{"compound": "wurtzite InP", "space_group": "P63mc", "system": "neutral In vacancy, 36-atom cell", "method": "DFT (PBE)", "remark": "doubtful: the moment doesn't fit the electron count, so bands are partly filled on this k-mesh", "net spin moment of the cell [μB]": 1.5, "largest spin moment on one atom [μB]": 0.200}
{"compound": "perovskite KMgF3", "space_group": "Pm-3m", "system": "Sb substituting for Mg, 1 in 7", "method": "DFT (r2SCAN)", "net spin moment of the cell [μB]": 1, "largest spin moment on one atom [μB]": 0.339}
{"compound": "ZrSiC₂", "space_group": "R3m", "system": "B substituting for C (next to 1 Si), under +3.6% of biaxial strain in the (0001) plane (on the ordered crystal's own axes), 1 in 14", "method": "mBJ", "net spin moment of the cell [μB]": 1, "largest spin moment on one atom [μB]": 0.318}
{"compound": "NaH₂AlCO₅", "space_group": "Imma", "system": "P substituting for O (site 2 of 3), 1 in 20", "method": "DFT (PBEsol)", "net spin moment of the cell [μB]": 1, "largest spin moment on one atom [μB]": 0.162}
{"compound": "Mg₂SnSiN₄", "space_group": "I4̄", "system": "Cu substituting for Mg (site 1 of 2), 1 in 8", "method": "DFT (PBEsol)", "remark": "doubtful: the moment doesn't fit the electron count, so bands are partly filled on this k-mesh", "net spin moment of the cell [μB]": 0.875, "largest spin moment on one atom [μB]": 0.382}
{"compound": "SnSi₂O₆", "space_group": "C2", "system": "neutral Sn-site vacancy, 36-atom cell", "method": "DFT (PBE)", "net spin moment of the cell [μB]": 4, "largest spin moment on one atom [μB]": 0.482}
{"compound": "RbKAl2F8", "space_group": "Cmmm", "system": "neutral Al vacancy, 24-atom cell", "method": "DFT (PBEsol)", "net spin moment of the cell [μB]": 1, "largest spin moment on one atom [μB]": 0.410}
{"compound": "GeSn₃O₈", "space_group": "Immm", "system": "N substituting for O (site 3 of 3), 1 in 16", "method": "DFT (r2SCAN)", "net spin moment of the cell [μB]": 1, "largest spin moment on one atom [μB]": 0.621}
{"compound": "B-Ta₂O₅", "space_group": "C2/c", "system": "N substituting for O (site 1 of 3), 5% N", "method": "r2SCAN+rVV10", "net spin moment of the cell [μB]": 1, "largest spin moment on one atom [μB]": 0.541}
{"compound": "CdSbS₂Br", "space_group": "C2/m", "system": "Si substituting for Sb, 16.7% Si", "method": "PBE+D3(BJ)", "net spin moment of the cell [μB]": 1, "largest spin moment on one atom [μB]": 0.520}
{"compound": "inverse spinel Zn₂SnO₄", "space_group": "Imma", "system": "W substituting for Sn, 1 in 4", "method": "DFT (PBE)", "remark": "doubtful: the moment doesn't fit the electron count, so bands are partly filled on this k-mesh", "net spin moment of the cell [μB]": 0.957, "largest spin moment on one atom [μB]": 0.674}
{"compound": "nitratine (NaNO₃)", "system": "Si substituting for N, 1 in 6", "method": "DFT (PBEsol)", "net spin moment of the cell [μB]": 0.999, "largest spin moment on one atom [μB]": 0.171}
{"compound": "Mo₂SSeTe₂", "space_group": "P3m1", "system": "neutral S-site vacancy, 24-atom cell", "method": "PBE+D3(BJ)", "remark": "doubtful", "net spin moment of the cell [μB]": 0.240, "largest spin moment on one atom [μB]": 0.073}
{"compound": "ZrTiO4", "space_group": "Pmma", "system": "Nb substituting for Ti, 25% Nb", "method": "DFT-LDA", "remark": "doubtful", "net spin moment of the cell [μB]": 0.000, "largest spin moment on one atom [μB]": 0.000}
{"compound": "Mg5ZnO6", "space_group": "P2/m", "system": "P substituting for O (site 1 of 4), 1 in 12", "method": "DFT (PBE)", "remark": "doubtful: the moment doesn't fit the electron count, so bands are partly filled on this k-mesh", "net spin moment of the cell [μB]": 0.773, "largest spin moment on one atom [μB]": 0.232}
{"compound": "Cu2FeSnSe4", "space_group": "I-42m", "system": "neutral C interstitial, 32-atom cell", "method": "hybrid DFT (HSE06)", "remark": "doubtful", "net spin moment of the cell [μB]": 0.662}
{"compound": "Pb₂ScTaO₆", "space_group": "Amm2", "system": "neutral Ta-on-Pb antisite defect, 30-atom cell", "method": "BLYP", "remark": "doubtful", "net spin moment of the cell [μB]": 0.088, "largest spin moment on one atom [μB]": 0.010}
{"compound": "In₃GaN₄", "space_group": "P3m1", "system": "neutral N-site vacancy (site 4 of 4), 32-atom cell", "method": "DFT (PBEsol)", "remark": "doubtful", "net spin moment of the cell [μB]": 0.211, "largest spin moment on one atom [μB]": 0.014}
{"compound": "SnMoS₄", "space_group": "P6̄m2", "system": "neutral native Sn interstitial, 24-atom cell", "method": "DFT-LDA", "remark": "doubtful", "net spin moment of the cell [μB]": 0.000}
{"compound": "Al₃V₃N₈", "space_group": "Pm", "system": "neutral N-site vacancy (site 8 of 8), 28-atom cell", "method": "LDA+U", "net spin moment of the cell [μB]": 1.001, "largest spin moment on one atom [μB]": 0.581}
{"compound": "TiSiO₄", "space_group": "I4̄", "system": "neutral interstitial Li atom, 24-atom cell", "method": "DFT (PBE)", "net spin moment of the cell [μB]": 1, "largest spin moment on one atom [μB]": 0.471}
{"compound": "hexagonal La₂O₂S", "space_group": "P3̄m1", "system": "neutral interstitial H atom, 30-atom cell", "method": "DFT (PBEsol)", "net spin moment of the cell [μB]": 1}
{"compound": "4H-ZnS", "system": "neutral interstitial H atom, 32-atom cell", "method": "DFT (PBEsol)", "remark": "doubtful: the moment doesn't fit the electron count, so bands are partly filled on this k-mesh", "net spin moment of the cell [μB]": 0.889, "largest spin moment on one atom [μB]": 0.183}
{"compound": "Sn₃SSe₅", "system": "Sb substituting for Se (site 3 of 5) in a sheet, 1 in 15", "method": "DFT (PBEsol)", "remark": "doubtful", "net spin moment of the cell [μB]": 1}